Calculated properties

## Sr2ZnTe2F2 (space group P-4m2), +3.6% biaxial strain in the (100) plane
r2SCAN results
strain energy: 18.88 meV per atom
average in-plane stress (tensile positive): 3.320 GPa

## AlPt<sub>2</sub> (space group I4/mmm)
r2SCAN results
lowest optical phonon frequency at Γ (imaginary shown as negative): 66.92 cm-1
phonon resistivity ρ<sub>ph</sub> perpendicular to c at T = 300 K: 4.390 μΩ cm
phonon-limited electrical resistivity ρ<sub>c</sub> at 300 K: 6.443 μΩ cm
electron-phonon coupling constant λ: 0.265
electronic mean free path at T = 300 K: 19.40 nm

## Zn<sub>2</sub>In (space group R-3m)
HSE12s results
remark: without LO-TO splitting
maximum zone-center phonon frequency (no LO-TO splitting): 170 cm-1

## HfNbTiN3 (space group P312)
BEEF-vdW results
calculated band gap: 0.0 eV

## cubic Ti<sub>2</sub>MgO<sub>4</sub>, (110) in-plane biaxial strain of +2%
LDA results
density of states within about 0.4 eV of the Fermi energy: 0.591 states/eV per atom
strain energy: 7.099 meV per atom
average in-plane stress (tensile positive): 5.363 GPa

## Ga<sub>4</sub>Te<sub>2</sub>SeS (space group R3m)
LDA results
volume per atom: 25 Å³ per atom

## AgIrY<sub>2</sub>C (space group P4/mmm)
PET-OMat-S (machine-learned potential) results
highest Γ-point phonon frequency of the simulation cell: 941.3 cm-1

## BiY<sub>2</sub>O<sub>2</sub> (space group I4/mmm), (100) in-plane biaxial strain of +2.4%
rev-vdW-DF2 results
volume per atom: 21 Å³ per atom

## V4Te7Se (space group P3m1)
rVV10 results
spin polarisation in the vicinity of the Fermi level: 44.50 %
polycrystalline shear modulus in the Voigt-Reuss-Hill approximation: 15.55 GPa
Hill Young's modulus E<sub>H</sub>: 40.60 GPa
maximum local spin moment: 1.343 μB
isotropic Poisson ratio (VRH): 0.305

## Co<sub>4</sub>As<sub>3</sub>PSeS<sub>3</sub> (space group R3)
PBE0-1/3 results
bulk modulus B<sub>0</sub>: 141 GPa

## Co<sub>4</sub>NiCu (space group F-43m)
MACE-MPA-0 (machine-learned potential) results
ΔE<sub>f</sub>: 0.3 eV per atom

## Zn<sub>2</sub>HgCdTe<sub>4</sub> (space group R3m)
PBEsol results
volume per atom: 31 Å³ per atom

## Ni3Si2 (space group R-3m)
optPBE-vdW results
density of states within about 0.2 eV of the Fermi energy: 0.564 states/eV per atom

## NaLiSe (space group P42/mmc)
SCAN+rVV10 results
hole effective mass (harmonic mean over directions): 0.771 mₑ

## W3NbMo2Ru3Ni3 (space group P-1)
HSE06 results
ΔE<sub>f</sub>: 0.0 eV per atom

## Ag3Zn (space group I4/mmm)
PBEsol results
lowest optical phonon frequency at Γ (imaginary shown as negative): 95.57 cm-1

## HgCu<sub>2</sub>SiS<sub>2</sub>Se<sub>2</sub> (space group Fmm2)
r2SCAN results
volume per atom: 21 Å³ per atom

## CuGaO<sub>2</sub> (space group C2/m)
WC results
calculated band gap: 0.9 eV
measured: CuGaO2 (phase not stated): optical gap = 3.6 eV (direct absorption edge, at F and L points)

## LaAu2GeSi (space group I4mm)
HSE06 results
remark: without LO-TO splitting
maximum zone-center phonon frequency (no LO-TO splitting): 359 cm-1

## GaCoOsTi (space group F-43m)
AM05 results
volume per atom: 13 Å³ per atom

## Zn<sub>4</sub>HgS<sub>5</sub> (space group I-4), (001) in-plane biaxial strain of -0.8%
r2SCAN results
strain along the (001) plane normal: 0.990 %

## PtCuAl2 (space group Fm-3m)
GAM results
density of states within about 0.2 eV of the Fermi energy: 0.218 states/eV per atom
average electron speed at the Fermi level: 11.29 10⁵ m/s
polycrystalline shear modulus in the Voigt-Reuss-Hill approximation: 52.78 GPa
Hill Young's modulus E<sub>H</sub>: 141.7 GPa
C11: 168.3 GPa
C12: 140.7 GPa

## GaAl3N4 (space group P-43m), +0.75% biaxial strain in the (001) plane
PET-MAD-S 1.6 (machine-learned potential) results
directionally averaged lattice thermal conductivity κ<sub>L</sub> at 300 K: 113.7 W/mK
κ<sub>ph</sub>(300 K) perpendicular to the c axis: 114.7 W/mK
κ<sub>L</sub>,c(300 K): 111.8 W/mK
isotropic average of the lattice thermal conductivity tensor at 300 K in the absence of isotopic disorder: 119.0 W/mK

## TaCoIr2 (space group I-4m2)
PBEsol results
ΔE<sub>f</sub>: -0.4 eV per atom

## LuY<sub>3</sub>Mg<sub>2</sub> (space group P4/mmm)
PBEsol results
lowest optical phonon frequency at Γ (imaginary shown as negative): 66.69 cm-1

## Al5P2As3 (space group I-4m2)
N12-SX results
calculated band gap: 2.2 eV

## TiHfB<sub>4</sub> (space group Immm)
PBEsol+DMFT results
largest long-lived d-shell local moment in the paramagnetic state: 0.034 μB
maximum instantaneous local moment of a d shell: 1.546 μB
quasiparticle mass enhancement: 1.064

## Ti<sub>2</sub>ZrHfS<sub>8</sub> (space group P3m1), -3% [11-20] uniaxial strain
r2SCAN+D3(BJ) results
volume per atom: 20 Å³ per atom

## Mg<sub>5</sub>Si (space group P-62m)
revTPSS results
volume per atom: 21 Å³ per atom

## Al3GaO6 (space group Pc), -1% uniaxial strain along [010]
r2SCAN results
unit-cell edge length a: 4.850 Å
unit-cell edge length b: 4.928 Å
c: 8.610 Å
theoretical density: 4.806 g cm⁻³
nearest-neighbor distance averaged over all atoms: 1.867 Å
minimum distance from O to its nearest neighbors: 1.839 Å

## Zn<sub>2</sub>CdS<sub>3</sub> (space group I-4m2), (001) in-plane biaxial strain of -1.5%
r2SCAN results
strain along the (001) plane normal: 1.870 %

## Cu<sub>2</sub>Pd (space group C2/m), at 2 gigapascals
r2SCAN results
distance from palladium to the furthest atom in its first coordination sphere: 2.753 Å
volume change: -1.141 %